Q: What does r2SCAN+U and HSE06 give for cubic F6K2Mn?
A: The electronic permittivity is 2.13, the ionic permittivity is 3.22, the refractive index is 1.46, the birefringence is 0.000, the reflectance below the gap is 0.035 and the electronic polarisability is 8.75 Å³ per formula unit.

Task: estimate the DFT-r2SCAN result for AlCu2O4Sc (space group P-3m1, trigonal).
Answer: electronic permittivity 5.39, ionic permittivity 5.36, refractive index 2.32, birefringence 0.261, reflectance below the gap 0.158 and electronic polarisability 12.8 Å³ per formula unit

Q: What does DFT-HSE06 give for F6SnZr (space group P2/c, monoclinic)?
A: The electronic permittivity is 2.95, the refractive index is 1.72, the birefringence is 0.075, the reflectance below the gap is 0.070 and the electronic polarisability is 10.1 Å³ per formula unit.

Q: What does DFT-r2SCAN give for MgN4SiSr3 (space group Pnna, orthorhombic)?
A: The electronic permittivity is 5.10, the ionic permittivity is 10.3, the refractive index is 2.26, the birefringence is 0.034, the reflectance below the gap is 0.149 and the electronic polarisability is 19.7 Å³ per formula unit.

Task: estimate the r2SCAN and HSE06 result for LiO3Os (space group R-3c, rhombohedral) (remark: has imaginary modes).
Answer: electronic permittivity 9.94, refractive index 3.15, birefringence 0.197, reflectance below the gap 0.269, electronic polarisability 8.82 Å³ per formula unit and highest polar longitudinal frequency 819 cm-1

Task: estimate the DFT-HSE06 result for Ba2BiLuO6 (space group R-3, rhombohedral).
Answer: electronic permittivity 4.22, refractive index 2.06, birefringence 0.011, reflectance below the gap 0.119 and electronic polarisability 19.2 Å³ per formula unit

Q: What does DFT-HSE06 give for BiCuIrO5 (space group Cc, monoclinic)?
A: The electronic permittivity is 11.9, the refractive index is 3.46, the birefringence is 1.900, the reflectance below the gap is 0.304 and the electronic polarisability is 19.7 Å³ per formula unit.

Q: What does r2SCAN and r2SCAN+rVV10 give for In2Mg2SSe4 (space group P-3m1, trigonal)?
A: The electronic permittivity is 6.04, the ionic permittivity is 6.66, the refractive index is 2.46, the birefringence is 0.066, the reflectance below the gap is 0.178 and the electronic polarisability is 33.4 Å³ per formula unit.